r2SCAN+rVV10 predicts that an unsupported (100) nanosheet comprising 6 cationic layers of orthorhombic Pbcn-HfO2 (reference cell for hkl: 4.9 × 5.7 × 5.2 Å, adsorbate loading per face: 2 H2O per 30 Å²) (remark: the same calculation in HSE06 missed its lab check; sensitive to the arrangement of H; the k-mesh can miss a band edge) has an ionisation energy (from the bulk band edge, mean of both faces) of 7.56 eV.